First-principles data

With r2SCAN, we obtain for Sr2BaBr5Cl (space group P3m1) a magnetic moment of 0.0 μB/atom.
Calculations on Na5H5B6O14 (space group P-1) with r2SCAN yield a magnetic moment of 0.0 μB/atom.
With r2SCAN, we obtain for Cs2TlAsO3 (space group R3m) a magnetic moment of 0.0 μB/atom.
With r²SCAN+rVV10, we obtain for Sn2RbF5 (space group Cm) a magnetic moment of 0.0 μB/atom.
Calculations on In2CdI8 (space group P-3) with rev-vdW-DF2 yield a magnetic moment of 0.0 μB/atom.
With r²SCAN+rVV10, we obtain for ilmenite-type BiAgO3 a magnetic moment of 0.0 μB/atom.
With r2SCAN, we obtain for PtBaSb (space group P63/mmc) a magnetic moment of 0.0 μB/atom.
Calculations on AlO2H (space group Pmn21) with HSE06 yield a magnetic moment of 0.0 μB/atom.
With r²SCAN+rVV10, we obtain for Mo2Se (space group P4/nmm) a magnetic moment of 0.0 μB/atom.
With r2SCAN, we obtain for PdNaTe (space group P4/nmm) a magnetic moment of 0.0 μB/atom.
Calculations on Ta3Bi2S6 (space group P-62m) with r2SCAN yield a magnetic moment of 0.0 μB/atom.
Calculations on Zr2Tc (space group I4/mmm) with PBEsol yield a magnetic moment of 0.0 μB/atom.
Calculations on MoO2Br2 (space group Cc) with optB86b-vdW yield a magnetic moment of 0.0 μB/atom.
With r2SCAN, we obtain for Cu10Ba5K3Te16 (space group P4mm) a magnetic moment of 0.0 μB/atom.
Calculations on Co2LiP2 (space group I4/mmm) with PBEsol yield a magnetic moment of 0.0 μB/atom.
With r2SCAN, we obtain for Rh2ThCeSb2 (space group P-4m2) a magnetic moment of 0.0 μB/atom.